RPBE//r2SCAN+rVV10 gives the reaction Si-H* + GaMe3 → Si-GaMe2* + CH4 (ligand exchange on a hydrogen-ended surface) on Si(100)-(2×1), with one H on each dimer atom (1.18 nm² cell) (remark: not checked against measurements) a barrier height referenced to the adsorbed state of 1.17 eV, an apparent barrier referenced to separated reactants of 1.45 eV, a backward barrier from the adsorbed products of 1.85 eV and an E_a,overall incl. desorption (largest energy increase from any state to a later one) of 1.45 eV.
ωB97M-V//r2SCAN+rVV10 gives the reaction O-H* + Hf(NO3)4 → O-Hf(NO3)3* + HNO3 on SiOCH, modeled as methylated amorphous SiO2 with 2.8 Si-CH3 and 1.4 OH per nm² (1.45 nm² supercell) (remark: r2SCAN+rVV10 missed its lab check on barriers; one patch of a glass that a learned potential made; the saddle covers only an earlier part of the step; the slab may have a lower form) a surface reaction barrier starting from the adsorbed state of 0.46 eV and a transition-state energy referenced to the reactants at infinite separation of -0.68 eV.
r2SCAN+rVV10 gives the etch step *Ti + *OH + HF(g) + H2O(g) → *Ti-F + H2O(g) + H2O(g) (HF turning OH into H2O, with H2O as the proton's relay) on hydroxylated anatase TiO2(001), with 4.7 terminal OH per nm² (1.28 nm² cell) (remark: not checked against measurements) an E(TS) − E(adsorbed state) of 0.48 eV and an energy of the TS referenced to the separated reactants of -1.08 eV.
rev-vdW-DF2//r2SCAN+rVV10 predicts that the reaction Ru(dmpd)2 → C14H21Ru* + H* (by C-H scission; Ru(dmpd)2 = bis(2,4-dimethylpentadienyl)ruthenium) on amorphous MoO3 slab with a surface OH density of 4.1 per nm², modeling the native oxide on molybdenum (1.46 nm² supercell) (remark: r2SCAN+rVV10 missed its lab check on barriers; a structure isn't fully relaxed; from a constrained structure, not a true saddle; includes a surface proton's move; its electronic state is in doubt; one patch of a glass that a learned potential made) has a surface reaction barrier starting from the adsorbed state of 1.62 eV.
ωB97M-V//r2SCAN+rVV10 predicts that the reaction Ru(C5H5)* + H2 → RuH* + CpH on amorphous Si3N4 with 4.3 NH2 and 4.3 NH per nm², carrying the product of N-H* + RuCp2 → N-Ru(C5H5)* + CpH (1.16 nm² supercell) (remark: not checked against measurements; from a constrained structure, not a true saddle; its edge-sharing tetrahedra may be unusually reactive; one patch of a glass that a learned potential made; the reference surface relaxed to a lower form; the slab has a lower form; the surface rearranged as it relaxed) has a surface reaction barrier starting from the adsorbed state of 0.94 eV and a transition-state energy referenced to the reactants at infinite separation of 0.83 eV.
r2SCAN+rVV10 predicts that the reaction Si-H* + aniline → Si-NHPh* + H2 on Si0.5Ge0.5(100)-(2×1):H (1 H per dimer atom) (1.22 nm² supercell) (remark: this method missed its lab check on barriers; one random arrangement of the alloy) has a surface reaction barrier starting from the adsorbed state of 1.63 eV and a transition-state energy referenced to the reactants at infinite separation of 1.23 eV.
rev-vdW-DF2//r2SCAN+rVV10 predicts that the reaction C3H9OSi* + H2 → C3H10OSi + H* at a full inhibitor layer of chlorotrimethylsilane (bound by SiMe3Cl + H* → SiC3H9* + HCl; 2.7 per nm²) on OH-terminated amorphous Al2O3 (7.2 OH nm⁻²) (1.11 nm² supercell) (remark: r2SCAN+rVV10 missed its lab check on layers' densities and losses; one patch of a glass that a learned potential made; the slab has a lower form) has a surface reaction barrier starting from the adsorbed state of 1.75 eV and a transition-state energy referenced to the reactants at infinite separation of 1.66 eV.
HSE06-D3(BJ)//r2SCAN+rVV10 gives the reaction GeH4(g) → GeH3* + H* (dissociative adsorption) at the two atoms of one dimer (bare Ge and bare Ge) on clean strained Ge(001)-(2×1), ε_∥ = −3.0% (2.41 nm² surface cell) (remark: r2SCAN+rVV10 missed its lab check on barriers) a barrier height referenced to the adsorbed state of 0.73 eV, an apparent barrier referenced to separated reactants of 0.28 eV, a reverse activation energy of 2.01 eV and a maximum uphill energy along the reaction pathway, from any state to any later one of 0.73 eV.